Simulation summary

[r²SCAN] CaTeO4 (Pbcn): average volume of calcium atoms by Bader partitioning = 12.3 Å³, average volume of tellurium atoms by Bader partitioning = 8.8 Å³, average volume of oxygen atoms by Bader partitioning = 15.5 Å³
[r²SCAN] MgRu2Al10 (Cmcm): average volume of magnesium atoms by Bader partitioning = 6.6 Å³, average volume of ruthenium atoms by Bader partitioning = 39.9 Å³, average volume of aluminum atoms by Bader partitioning = 12.0 Å³
[r²SCAN] La2BC2 (C2/m): average volume of lanthanum atoms by Bader partitioning = 21.4 Å³, average volume of boron atoms by Bader partitioning = 5.9 Å³, average volume of carbon atoms by Bader partitioning = 19.0 Å³
[r²SCAN] CaMgCuAl (C2/m): average volume of calcium atoms by Bader partitioning = 15.1 Å³, average volume of magnesium atoms by Bader partitioning = 18.7 Å³, average volume of copper atoms by Bader partitioning = 26.6 Å³, average volume of aluminum atoms by Bader partitioning = 24.6 Å³
[r²SCAN] CaAuGe (Pnma): average volume of calcium atoms by Bader partitioning = 13.5 Å³, average volume of gold atoms by Bader partitioning = 27.5 Å³, average volume of germanium atoms by Bader partitioning = 22.1 Å³
[r²SCAN] Gd3CuO6 (P-1): average volume of gadolinium atoms by Bader partitioning = 14.3 Å³, average volume of copper atoms by Bader partitioning = 10.8 Å³, average volume of oxygen atoms by Bader partitioning = 13.3 Å³
[r2SCAN+rVV10] Ag4Sb3Se8 (R-3m): average volume of silver atoms by Bader partitioning = 20.6 Å³, average volume of antimony atoms by Bader partitioning = 20.7 Å³, average volume of selenium atoms by Bader partitioning = 28.9 Å³
[r²SCAN] ScTiRuRh (P4mm): average volume of scandium atoms by Bader partitioning = 9.9 Å³, average volume of titanium atoms by Bader partitioning = 9.4 Å³, average volume of ruthenium atoms by Bader partitioning = 21.3 Å³, average volume of rhodium atoms by Bader partitioning = 21.4 Å³
[r²SCAN] CaIn2HfO6 (R3): average volume of calcium atoms by Bader partitioning = 11.6 Å³, average volume of indium atoms by Bader partitioning = 12.2 Å³, average volume of hafnium atoms by Bader partitioning = 10.3 Å³, average volume of oxygen atoms by Bader partitioning = 14.1 Å³
[r²SCAN] Ba2NbF8 (Cm): average volume of barium atoms by Bader partitioning = 23.2 Å³, average volume of niobium atoms by Bader partitioning = 10.4 Å³, average volume of fluorine atoms by Bader partitioning = 14.1 Å³
[r²SCAN] Ni5Pt4Cu4 (I4/m): average volume of nickel atoms by Bader partitioning = 10.3 Å³, average volume of platinum atoms by Bader partitioning = 16.8 Å³, average volume of copper atoms by Bader partitioning = 10.7 Å³
[r²SCAN] ZrAs (R3m): average volume of zirconium atoms by Bader partitioning = 15.0 Å³, average volume of arsenic atoms by Bader partitioning = 26.0 Å³
[r2SCAN+U] Li4CoIrO6 (C2): average volume of lithium atoms by Bader partitioning = 2.9 Å³, average volume of cobalt atoms by Bader partitioning = 7.2 Å³, average volume of iridium atoms by Bader partitioning = 11.1 Å³, average volume of oxygen atoms by Bader partitioning = 12.3 Å³
[r²SCAN] YScCu2Si2 (P-3m1): average volume of yttrium atoms by Bader partitioning = 15.5 Å³, average volume of scandium atoms by Bader partitioning = 10.7 Å³, average volume of copper atoms by Bader partitioning = 16.4 Å³, average volume of silicon atoms by Bader partitioning = 21.9 Å³
[r²SCAN] La2MgCoZn (P4/mmm): average volume of lanthanum atoms by Bader partitioning = 27.6 Å³, average volume of magnesium atoms by Bader partitioning = 31.3 Å³, average volume of cobalt atoms by Bader partitioning = 18.6 Å³, average volume of zinc atoms by Bader partitioning = 26.1 Å³
[r²SCAN] AmOCl (P4/nmm): average volume of americium atoms by Bader partitioning = 18.1 Å³, average volume of oxygen atoms by Bader partitioning = 11.7 Å³, average volume of chlorine atoms by Bader partitioning = 25.0 Å³
[r2SCAN+rVV10] La2Sn3Bi3 (Pmmm): average volume of lanthanum atoms by Bader partitioning = 23.4 Å³, average volume of tin atoms by Bader partitioning = 29.5 Å³, average volume of bismuth atoms by Bader partitioning = 32.7 Å³
[r²SCAN] ordered Ta0.4375Nb0.5625 (Pm-3m): average volume of tantalum atoms by Bader partitioning = 18.9 Å³, average volume of niobium atoms by Bader partitioning = 17.4 Å³
[r²SCAN] LaGa4Al (Cmcm): average volume of lanthanum atoms by Bader partitioning = 22.6 Å³, average volume of gallium atoms by Bader partitioning = 21.6 Å³, average volume of aluminum atoms by Bader partitioning = 12.4 Å³
[r²SCAN] Hf2Ni4AlSi3 (P-4m2): average volume of hafnium atoms by Bader partitioning = 13.6 Å³, average volume of nickel atoms by Bader partitioning = 15.2 Å³, average volume of aluminum atoms by Bader partitioning = 5.5 Å³, average volume of silicon atoms by Bader partitioning = 14.1 Å³
[r²SCAN] HfCu6Ga6 (Immm): average volume of hafnium atoms by Bader partitioning = 15.2 Å³, average volume of copper atoms by Bader partitioning = 12.5 Å³, average volume of gallium atoms by Bader partitioning = 14.9 Å³
[r2SCAN+U] CsBaCoF6 (Imma): average volume of cesium atoms by Bader partitioning = 37.0 Å³, average volume of barium atoms by Bader partitioning = 24.5 Å³, average volume of cobalt atoms by Bader partitioning = 7.3 Å³, average volume of fluorine atoms by Bader partitioning = 16.2 Å³
[r²SCAN] Sr6PN2F3 (C2/m): average volume of strontium atoms by Bader partitioning = 19.8 Å³, average volume of phosphorus atoms by Bader partitioning = 40.9 Å³, average volume of nitrogen atoms by Bader partitioning = 22.1 Å³, average volume of fluorine atoms by Bader partitioning = 18.9 Å³
[r²SCAN] BiPd2Se3 (P-3m1): average volume of bismuth atoms by Bader partitioning = 25.3 Å³, average volume of palladium atoms by Bader partitioning = 17.9 Å³, average volume of selenium atoms by Bader partitioning = 24.3 Å³
[r²SCAN] Mg2Pd3Ga2 (C2/m): average volume of magnesium atoms by Bader partitioning = 5.7 Å³, average volume of palladium atoms by Bader partitioning = 21.9 Å³, average volume of gallium atoms by Bader partitioning = 16.5 Å³
[r²SCAN] Sr2PdAmO6 (P21/c): average volume of strontium atoms by Bader partitioning = 16.4 Å³, average volume of palladium atoms by Bader partitioning = 11.1 Å³, average volume of americium atoms by Bader partitioning = 14.9 Å³, average volume of oxygen atoms by Bader partitioning = 13.2 Å³
[r²SCAN] Nb2V4W5 (P-1): average volume of niobium atoms by Bader partitioning = 15.7 Å³, average volume of vanadium atoms by Bader partitioning = 11.6 Å³, average volume of tungsten atoms by Bader partitioning = 18.1 Å³
[r2SCAN+U] MnCr2TiO6 (R3): average volume of manganese atoms by Bader partitioning = 9.6 Å³, average volume of chromium atoms by Bader partitioning = 7.8 Å³, average volume of titanium atoms by Bader partitioning = 7.0 Å³, average volume of oxygen atoms by Bader partitioning = 11.7 Å³
[r²SCAN] ZrRhAs (F-43m): average volume of zirconium atoms by Bader partitioning = 14.1 Å³, average volume of rhodium atoms by Bader partitioning = 19.8 Å³, average volume of arsenic atoms by Bader partitioning = 22.0 Å³
[r²SCAN] SrMg4Cu (Pmma): average volume of strontium atoms by Bader partitioning = 23.3 Å³, average volume of magnesium atoms by Bader partitioning = 18.2 Å³, average volume of copper atoms by Bader partitioning = 51.9 Å³
[r²SCAN] LiTh2(PO4)3 (Cc): average volume of lithium atoms by Bader partitioning = 4.0 Å³, average volume of thorium atoms by Bader partitioning = 16.8 Å³, average volume of phosphorus atoms by Bader partitioning = 2.8 Å³, average volume of oxygen atoms by Bader partitioning = 15.4 Å³
[r2SCAN+U] Li7Mn5O12 (P-1): average volume of lithium atoms by Bader partitioning = 2.9 Å³, average volume of manganese atoms by Bader partitioning = 7.2 Å³, average volume of oxygen atoms by Bader partitioning = 12.7 Å³